Computed values

SnSiGe<sub>2</sub> (P1), neutral Si-on-Ge antisite defect (site 6 of 8), vs. pure elements, 32 atoms/cell / HSE06 hybrid DFT (remark: doubtful: it includes the strain energy of another functional's geometry) / defect formation energy 0.10 eV